Calculated properties

Cu3TaSe2Te2 (space group Cmm2, no. 35) | HSE03 | theoretical band gap: 1.7 eV
Pb2HfNbO6 (space group Fm-3m) | MACE-MPA-0 (machine-learned potential) | shear modulus (Hill average): 53.57 GPa | Young's modulus (Hill average): 144.8 GPa | elastic constant C11: 285.7 GPa | elastic constant C12: 101.4 GPa | elastic constant C44: 36.65 GPa | Poisson's ratio (Hill average): 0.352
V2CoNiSi8 (vanadium cobalt nickel silicide) (space group R3m, no. 160), (0001)-plane biaxial strain: +2%, cell clamped out of plane | GGA-PBE | density of states within about 0.4 eV of the Fermi level: 0.489 states/eV per atom | energy relative to the unstrained cell: 11.60 meV/atom | mean in-plane stress, positive in tension: 6.281 GPa
SnCSi6 (space group R3m, no. 160) | GGA-PBE | density: 3.249 g/cm³ | mean distance to the nearest neighbour: 2.180 Å | lattice constant a: 7.530 Å | lattice constant c: 9.344 Å | mean distance from the C site to its 4 nearest neighbours: 2.091 Å